{"formula": "aqueous [Zn(C3H4N2)2(H2O)4]²⁺ ion", "case": "octahedral, singlet, ligand bound by 2 ring N, protonated at ring N ×2; ligand, in any protonation state: pyrazole", "xc": "B3LYP-D4/C-PCM with 12 explicit outer waters", "mean length of the bonds between Zn and the ligand's endocyclic N [Å]": 2.127, "mean Zn–O(H2O) bond length [Å]": 2.175, "H-bond count with outer waters (solute as donor)": 10, "total number of HBs accepted from the outer solvating waters": 3}
{"formula": "aqueous [Zn(C3H4N2)(OH)(H2O)3]⁺ ion", "case": "trigonal bipyramidal, singlet, ligand bound by 1 ring N, protonated at ring N; ligand, in any protonation state: pyrazole", "xc": "B3LYP-D4/C-PCM with 12 explicit outer waters", "mean length of the bonds between Zn and the ligand's endocyclic N [Å]": 2.031, "Zn–O(H) bond length (avg.) [Å]": 1.951, "mean Zn–O(H2O) bond length [Å]": 2.164, "H-bond count with outer waters (solute as donor)": 7, "total number of HBs accepted from the outer solvating waters": 3}